Simulation summary

With DFT-PBEsol, we obtain for O_{As} in zinc-blende GaAs in #216 (defect charge -1, O relaxes away from the ideal site) (remark: from a small supercell, whose images affect the defect strongly) a d(O–Ga) for the 2 closest Ga neighboring O or its starting site of 1.96 Å, a distance r(O–Ga) to the 3rd nearest of the Ga atoms adjacent to O or to its site before relaxation of 2.04 Å and an interatomic distance between O and the 4th nearest of the gallium atoms neighboring it or its starting position of 3.11 Å.